{"compound": "CuAu-ordered GaSb0.5As0.5(210)", "method": "r²SCAN+rVV10", "surface energy [J/m2]": 0.8}
{"compound": "NbRhSi(013)", "space_group": "Pnma, #62", "method": "r²SCAN", "surface energy [J/m2]": 2.6}
{"compound": "Sr2Au3As(011)", "space_group": "Imm2, #44", "method": "r²SCAN", "surface energy [J/m2]": 0.6}
{"compound": "Ca2SnO4(111)", "space_group": "Pbam, #55", "method": "r²SCAN", "surface energy [J/m2]": 1.1}
{"compound": "MgTi4N5", "space_group": "Immm", "system": "(105) surface", "method": "r²SCAN", "surface energy [J/m2]": 1.4}
{"compound": "inverse trirutile Cr2WO6", "space_group": "P42/mnm", "system": "(001) surface", "method": "r²SCAN+U", "surface energy [J/m2]": 1.7}
{"compound": "pyrite CuS2(201)", "method": "r²SCAN", "surface energy [J/m2]": 0.4}
{"compound": "K2Ta3Cl9(110)", "space_group": "C2/m, #12", "method": "r²SCAN", "surface energy [J/m2]": 0.2}
{"compound": "B20 RuGe", "space_group": "P213", "system": "(201) surface", "method": "r²SCAN+rVV10", "surface energy [J/m2]": 2.2}
{"compound": "Cs4Rb2O(010)", "space_group": "P2_1/m, #11", "method": "r²SCAN", "remark": "perhaps lowered by a distortion", "surface energy [J/m2]": 0.1}
{"compound": "Hg2CdTe3", "space_group": "Cc", "system": "(010) surface", "method": "r²SCAN+rVV10", "remark": "perhaps lowered by a distortion", "surface energy [J/m2]": 0.3}
{"compound": "ZnZr6N4", "space_group": "Cmcm", "system": "(001) surface", "method": "r²SCAN", "surface energy [J/m2]": 2.0}
{"compound": "LaIrGe2(021)", "space_group": "Cmcm, #63", "method": "r²SCAN", "surface energy [J/m2]": 1.3}
{"compound": "c-Hf3N4(100)", "method": "r²SCAN", "remark": "may be polar", "surface energy [J/m2]": 2.1}
{"compound": "MgNiAl3", "space_group": "P21/m", "system": "(11-2) surface, no spin", "method": "r²SCAN", "surface energy [J/m2]": 1.1}
{"compound": "ScTiO(110)", "space_group": "P4/nmm, #129", "method": "r²SCAN", "surface energy [J/m2]": 1.4}